Calculated properties

compound & system & theory & remark & result \\
\hline
zircon (ZrSiO4) & N–vacancy complex (N_O–V_O), charge 0, spin 1/2, about Cs symmetry, nucleus: O with 1 Si at 1.63 Å and 2 Zr at 2.13 to 2.26 Å, 1.63 Å from the atom with the most spin, mean of 2 alike & PBEsol on HSE06 geometries & this charge is never the stable one & ¹⁷O isotropic hyperfine coupling constant -20.5 MHz; A_dip(¹⁷O) (A∥ = A_iso + 2A_dip) -6.25 MHz; ¹⁷O nuclear quadrupole coupling e²Qq/h -2.64 MHz; local spin population from Voronoi analysis 0.041 electrons \\
a free-standing (001) film of 4 cation layers cut from tetragonal (P42/nmc) Hf0.5Zr0.5O2 & indexed on a 3.6 × 3.6 × 5.2 Å cell, Hf and Zr in alternate planes, with 2 × (O replaced by 2 F) on each face per 26 Å² cell & r2SCAN+rVV10 & not checked against measurements; the film left that phase as it relaxed, and what it became depends on the search; the bare film is only metastable & E_sub per substitution of 2 F for one O on the pristine slab, using HF and producing H2O (negative when energetically favoured) -2.464 eV \\